Computed values

- HfC [Fm-3m], Zr diffusion by exchange with a vacancy, occupying the Hf lattice site, associated with a missing Hf atom: DFT (r2SCAN) (remark: this method missed its lab check; a lower path may be missing) activation energy of diffusion at a fixed vacancy concentration 4.92 eV
- RhSi [Pnma], Ni diffusion by exchange with a vacancy, replacing silicon, paired with a silicon vacancy, b the shortest and c the longest axis: DFT (r2SCAN) (remark: this method missed its lab check) activation energy of diffusion at a fixed vacancy concentration 0.36 eV
- TiC [Fm-3m], Bi migration by the vacancy mechanism, on C's site, paired with a vacancy of C: DFT (r2SCAN) (remark: this method missed its lab check) activation energy of diffusion at a fixed vacancy concentration 3.02 eV
- VN [P-6m2], Pd diffusion by exchange with a vacancy, occupying the N lattice site, associated with a missing N atom: DFT (r2SCAN) (remark: this method missed its lab check; an upper bound) activation energy of diffusion at a fixed vacancy concentration 2.55 eV
- TaN [P-6m2], In diffusion by exchange with a vacancy, occupying the N lattice site, associated with a missing N atom: optB86b-vdW on r2SCAN geometries (remark: the same calculation in r2SCAN missed its lab check; may not be converged with the cell's size; a structure wasn't relaxed in its final electronic state) activation energy of diffusion at a fixed vacancy concentration 2.98 eV
- RhAl [Pm-3m], Zn migration by the vacancy mechanism, on Al's site, paired with a vacancy of Al: optB86b-vdW on r2SCAN geometries (remark: the same calculation in r2SCAN missed its lab check) activation energy of diffusion at a fixed vacancy concentration 2.03 eV
- RuTi [Pm-3m], Si migration by the vacancy mechanism, on Ru's site, paired with a vacancy of Ru: RPBE on r2SCAN geometries (remark: the same calculation in r2SCAN missed its lab check; a structure wasn't relaxed in its final electronic state; an upper bound) activation energy of diffusion at a fixed vacancy concentration 3.54 eV
- Ru₂Al₃ [I4/mmm], Y diffusion by exchange with a vacancy, occupying the Ru lattice site, associated with a missing Ru atom: RPBE on r2SCAN geometries (remark: the same calculation in r2SCAN missed its lab check; an upper bound) activation energy of diffusion at a fixed vacancy concentration 2.24 eV
- V₂AlC [P6₃/mmc], Y diffusion by exchange with a vacancy, occupying the Al lattice site, associated with a missing Al atom: DFT (r2SCAN) (remark: this method missed its lab check; an upper bound) activation energy of diffusion at a fixed vacancy concentration 0.49 eV
- Ni₃Si [Pm-3m], Cr diffusion by exchange with a vacancy, occupying the Ni lattice site, associated with a missing Ni atom: DFT (r2SCAN) (remark: this method missed its lab check; an upper bound) activation energy of diffusion at a fixed vacancy concentration 1.03 eV
- NbN [P-6m2], In diffusion by exchange with a vacancy, occupying the Nb lattice site, associated with a missing Nb atom: DFT (r2SCAN) (remark: this method missed its lab check) activation energy of diffusion at a fixed vacancy concentration 2.56 eV
- MoSi2 [I4/mmm], Bi migration by the vacancy mechanism, on Si's site, paired with a vacancy of Si: RPBE on r2SCAN geometries (remark: the same calculation in r2SCAN missed its lab check; may not be converged with the cell's size) activation energy of diffusion at a fixed vacancy concentration -0.12 eV
- TiB₂ [P6/mmm], Be diffusion by exchange with a vacancy, occupying the Ti lattice site, associated with a missing Ti atom: DFT (r2SCAN) (remark: this method missed its lab check; may not be converged with the cell's size) activation energy of diffusion at a fixed vacancy concentration 4.79 eV
- RuAl [Pm-3m], Bi diffusion by exchange with a vacancy, occupying the Ru lattice site, associated with a missing Ru atom: DFT (r2SCAN) (remark: this method missed its lab check; may not be converged with the cell's size; an upper bound) activation energy of diffusion at a fixed vacancy concentration 2.14 eV
- NbC [Fm-3m], Sc diffusion by exchange with a vacancy, occupying the Nb lattice site, associated with a missing Nb atom: RPBE on r2SCAN geometries (remark: the same calculation in r2SCAN missed its lab check; the ideal crystal is unstable in this method) activation energy of diffusion at a fixed vacancy concentration 4.99 eV
- Nb2N [P-31m], Mg migration by the vacancy mechanism, on Nb's site, paired with a vacancy of Nb: DFT (r2SCAN) (remark: this method missed its lab check) activation energy of diffusion at a fixed vacancy concentration 3.20 eV
- Nb₄N₃ [I4/mmm], Os diffusion by exchange with a vacancy, occupying the Nb lattice site, associated with a missing Nb atom: optB86b-vdW on r2SCAN geometries (remark: the same calculation in r2SCAN missed its lab check) activation energy of diffusion at a fixed vacancy concentration 2.97 eV
- MoC [P-6m2], Ga diffusion by exchange with a vacancy, occupying the C lattice site, associated with a missing C atom: PBEsol on r2SCAN geometries (remark: the same calculation in r2SCAN missed its lab check) activation energy of diffusion at a fixed vacancy concentration 1.91 eV
- Mo₂C [Pbcn], Au diffusion by exchange with a vacancy, substituting for Mo, with an Mo vacancy partner, cell setting a < c < b: DFT (r2SCAN) (remark: this method missed its lab check) activation energy of diffusion at a fixed vacancy concentration 2.33 eV
- MoP [P-6m2], Na diffusion by exchange with a vacancy, occupying the Mo lattice site, associated with a missing Mo atom: RPBE on r2SCAN geometries (remark: the same calculation in r2SCAN missed its lab check; a structure wasn't relaxed in its final electronic state) activation energy of diffusion at a fixed vacancy concentration 3.50 eV
- Mo₃Si [Pm-3n], Li diffusion by exchange with a vacancy, occupying the Mo lattice site, associated with a missing Mo atom: DFT (r2SCAN) (remark: this method missed its lab check) activation energy of diffusion at a fixed vacancy concentration 2.28 eV
- IrAl [Pm-3m], Ta diffusion by exchange with a vacancy, occupying the Al lattice site, associated with a missing Al atom: optB86b-vdW on r2SCAN geometries (remark: the same calculation in r2SCAN missed its lab check; may not be converged with the cell's size) activation energy of diffusion at a fixed vacancy concentration 3.42 eV
- Ti₂N [P4₂/mnm], Cd diffusion by exchange with a vacancy, occupying the Ti lattice site, associated with a missing Ti atom: PBEsol on r2SCAN geometries (remark: the same calculation in r2SCAN missed its lab check) activation energy of diffusion at a fixed vacancy concentration 1.40 eV
- PtAl₂ [Fm-3m], Zn diffusion by exchange with a vacancy, occupying the Al lattice site, associated with a missing Al atom: DFT (r2SCAN) (remark: this method missed its lab check) activation energy of diffusion at a fixed vacancy concentration 0.99 eV